Computed values

Compound	Symmetry	Functional	Static dielectric constant κ
orthorhombic Cd4Se3S	Pmn21, No. 31	HSEsol	9